## As2Be2Mg [P-3m1, no. 164]
r²SCAN results
electronic part of the relative permittivity (εel): 9.39
lowest optical phonon frequency ω_opt(Γ): 104 1/cm
highest zone-centre phonon wavenumber with the longitudinal-optical (LO) correction: 506 1/cm